Calculated properties

| Crystal | Theory | Remark | Result |
|---|---|---|---|
| amorphous AlPO4 | r2SCAN+rVV10 | a learned potential made the glass | mean Born effective charge (BEC) on aluminum atoms 2.83 e; mean Born effective charge (BEC) on oxygen atoms -1.58 e; mean Born effective charge (BEC) on phosphorus atoms 3.48 e |
| amorphous Si$_{0.85}$Al$_{0.09}$Sr$_{0.06}$O$_x$ | r2SCAN+rVV10 | a learned potential made the glass | mean Born effective charge (BEC) on aluminum atoms 2.66 e; mean Born effective charge (BEC) on oxygen atoms -1.63 e; mean Born effective charge (BEC) on silicon atoms 3.18 e; mean Born effective charge (BEC) on strontium atoms 2.40 e |
| amorphous gallium-zinc-oxygen (28.6 at.% Ga, 14.3 at.% Zn and 57.1 at.% O) | r2SCAN+rVV10 | a learned potential made the glass | mean Born effective charge (BEC) on gallium atoms 2.89 e; mean Born effective charge (BEC) on oxygen atoms -1.98 e; mean Born effective charge (BEC) on zinc atoms 2.12 e |
| amorphous Bi55Zr23Ta22 oxide | r2SCAN+rVV10 | a learned potential made the glass | mean Born effective charge (BEC) on bismuth atoms 4.18 e; mean Born effective charge (BEC) on oxygen atoms -2.61 e; mean Born effective charge (BEC) on tantalum atoms 5.94 e; mean Born effective charge (BEC) on zirconium atoms 5.22 e |
| amorphous hafnium aluminum scandium oxynitride (Hf$_{0.6}$Al$_{0.25}$Sc$_{0.15}$O$_{0.72}$N$_{0.72}$) | r2SCAN+rVV10 | a learned potential made the glass | mean Born effective charge (BEC) on aluminum atoms 2.86 e; mean Born effective charge (BEC) on hafnium atoms 4.72 e; mean Born effective charge (BEC) on nitrogen atoms -3.12 e; mean Born effective charge (BEC) on oxygen atoms -2.57 e; mean Born effective charge (BEC) on scandium atoms 3.71 e |
| amorphous Zr63Al22Si8Hf7 oxide | r2SCAN+rVV10 | a learned potential made the glass | mean Born effective charge (BEC) on aluminum atoms 3.00 e; mean Born effective charge (BEC) on hafnium atoms 4.97 e; mean Born effective charge (BEC) on oxygen atoms -2.35 e; mean Born effective charge (BEC) on silicon atoms 3.54 e; mean Born effective charge (BEC) on zirconium atoms 5.03 e |
| amorphous Sb41Se59 | r2SCAN+rVV10 | a learned potential made the glass | mean Born effective charge (BEC) on antimony atoms 3.04 e; mean Born effective charge (BEC) on selenium atoms -2.13 e |
| amorphous Si90Y10 oxynitride with 63% N | r2SCAN+rVV10 | a learned potential made the glass | mean Born effective charge (BEC) on nitrogen atoms -2.33 e; mean Born effective charge (BEC) on oxygen atoms -1.97 e; mean Born effective charge (BEC) on silicon atoms 3.22 e; mean Born effective charge (BEC) on yttrium atoms 3.66 e |
| amorphous Ta$_{0.61}$Ti$_{0.28}$Hf$_{0.11}$O$_{2.31}$ | r2SCAN+rVV10 | a learned potential made the glass | mean Born effective charge (BEC) on hafnium atoms 5.45 e; mean Born effective charge (BEC) on oxygen atoms -2.51 e; mean Born effective charge (BEC) on tantalum atoms 6.19 e; mean Born effective charge (BEC) on titanium atoms 5.07 e |
| amorphous Hf$_{0.58}$Al$_{0.25}$Ta$_{0.17}$O$_{1.96}$ | r2SCAN+rVV10 | a learned potential made the glass | mean Born effective charge (BEC) on aluminum atoms 3.05 e; mean Born effective charge (BEC) on hafnium atoms 4.96 e; mean Born effective charge (BEC) on oxygen atoms -2.37 e; mean Born effective charge (BEC) on tantalum atoms 5.80 e |
| amorphous silicon aluminum strontium oxynitride (Si$_{0.5}$Al$_{0.35}$Sr$_{0.15}$O$_{1.413}$N$_{0.175}$) | r2SCAN+rVV10 | a learned potential made the glass | mean Born effective charge (BEC) on aluminum atoms 2.66 e; mean Born effective charge (BEC) on nitrogen atoms -2.02 e; mean Born effective charge (BEC) on oxygen atoms -1.75 e; mean Born effective charge (BEC) on silicon atoms 3.08 e; mean Born effective charge (BEC) on strontium atoms 2.45 e |
| amorphous Al$_{0.54}$Hf$_{0.25}$La$_{0.21}$O$_{1.62}$ | r2SCAN+rVV10 | a learned potential made the glass | mean Born effective charge (BEC) on aluminum atoms 2.81 e; mean Born effective charge (BEC) on hafnium atoms 4.63 e; mean Born effective charge (BEC) on lanthanum atoms 4.07 e; mean Born effective charge (BEC) on oxygen atoms -2.17 e |
| amorphous In36Sn34Si30 oxide | r2SCAN+rVV10 | a learned potential made the glass | mean Born effective charge (BEC) on indium atoms 3.28 e; mean Born effective charge (BEC) on oxygen atoms -1.92 e; mean Born effective charge (BEC) on silicon atoms 3.32 e; mean Born effective charge (BEC) on tin atoms 3.92 e |
| amorphous Si56Mg32Al12 oxide | r2SCAN+rVV10 | a learned potential made the glass | mean Born effective charge (BEC) on aluminum atoms 2.69 e; mean Born effective charge (BEC) on magnesium atoms 2.04 e; mean Born effective charge (BEC) on oxygen atoms -1.68 e; mean Born effective charge (BEC) on silicon atoms 3.12 e |
| amorphous In$_{0.5}$Sn$_{0.29}$Al$_{0.21}$O$_{1.65}$ | r2SCAN+rVV10 | a learned potential made the glass | mean Born effective charge (BEC) on aluminum atoms 2.92 e; mean Born effective charge (BEC) on indium atoms 3.31 e; mean Born effective charge (BEC) on oxygen atoms -2.08 e; mean Born effective charge (BEC) on tin atoms 3.98 e |
| amorphous SiLaZrPOx (Si:La:Zr:P = 70:13:10:7) | r2SCAN+rVV10 | a learned potential made the glass | mean Born effective charge (BEC) on lanthanum atoms 3.86 e; mean Born effective charge (BEC) on oxygen atoms -1.78 e; mean Born effective charge (BEC) on phosphorus atoms 3.61 e; mean Born effective charge (BEC) on silicon atoms 3.30 e; mean Born effective charge (BEC) on zirconium atoms 4.50 e |
| amorphous silicon yttrium oxynitride (Si$_{0.72}$Y$_{0.28}$O$_{1.594}$N$_{0.177}$) | r2SCAN+rVV10 | a learned potential made the glass | mean Born effective charge (BEC) on nitrogen atoms -2.17 e; mean Born effective charge (BEC) on oxygen atoms -1.87 e; mean Born effective charge (BEC) on silicon atoms 3.25 e; mean Born effective charge (BEC) on yttrium atoms 3.65 e |
| amorphous Si$_{0.52}$Sr$_{0.35}$Al$_{0.13}$O$_{1.58}$ | r2SCAN+rVV10 | a learned potential made the glass | mean Born effective charge (BEC) on aluminum atoms 2.58 e; mean Born effective charge (BEC) on oxygen atoms -1.74 e; mean Born effective charge (BEC) on silicon atoms 3.03 e; mean Born effective charge (BEC) on strontium atoms 2.40 e |
| amorphous Zn$_{0.6}$Ga$_{0.2}$W$_{0.2}$O$_{1.5}$ | r2SCAN+rVV10 | a learned potential made the glass | mean Born effective charge (BEC) on gallium atoms 3.06 e; mean Born effective charge (BEC) on oxygen atoms -2.01 e; mean Born effective charge (BEC) on tungsten atoms 5.41 e; mean Born effective charge (BEC) on zinc atoms 2.22 e |
| amorphous Se$_{0.4}$Ge$_{0.39}$Te$_{0.21}$ | r2SCAN+rVV10 | a learned potential made the glass | mean Born effective charge (BEC) on germanium atoms 2.24 e; mean Born effective charge (BEC) on selenium atoms -1.68 e; mean Born effective charge (BEC) on tellurium atoms -0.95 e |
| amorphous indium-germanium-tellurium (20 at.% In, 20 at.% Ge and 60 at.% Te) | r2SCAN+rVV10 | a learned potential made the glass | mean Born effective charge (BEC) on germanium atoms 2.19 e; mean Born effective charge (BEC) on indium atoms 2.96 e; mean Born effective charge (BEC) on tellurium atoms -1.72 e |
| amorphous silicon boron oxynitride (Si$_{0.81}$B$_{0.19}$O$_{0.762}$N$_{0.762}$) | r2SCAN+rVV10 | a learned potential made the glass; the cells have voids | mean Born effective charge (BEC) on boron atoms 1.97 e; mean Born effective charge (BEC) on nitrogen atoms -2.11 e; mean Born effective charge (BEC) on oxygen atoms -1.80 e; mean Born effective charge (BEC) on silicon atoms 3.21 e |
| amorphous Al58Ti42 oxide | r2SCAN+rVV10 | a learned potential made the glass | mean Born effective charge (BEC) on aluminum atoms 3.07 e; mean Born effective charge (BEC) on oxygen atoms -2.18 e; mean Born effective charge (BEC) on titanium atoms 4.59 e |
| amorphous strontium boron aluminum silicon oxynitride (Sr$_{0.31}$B$_{0.28}$Al$_{0.23}$Si$_{0.18}$O$_{0.688}$N$_{0.498}$) | r2SCAN+rVV10 | a learned potential made the glass | mean Born effective charge (BEC) on aluminum atoms 2.56 e; mean Born effective charge (BEC) on boron atoms 1.84 e; mean Born effective charge (BEC) on nitrogen atoms -2.18 e; mean Born effective charge (BEC) on oxygen atoms -1.94 e; mean Born effective charge (BEC) on silicon atoms 3.07 e; mean Born effective charge (BEC) on strontium atoms 2.45 e |